Calculated properties

Task: estimate the DFT-LDA result for TiMnCrO6 (P312) (remark: not the ground state; doubtful: it includes the strain energy of another functional's geometry).
Answer: ΔH_mix relative to TiMn2O6 (P-31m) and TiCr2O6 (P-31m) 15.85 meV per atom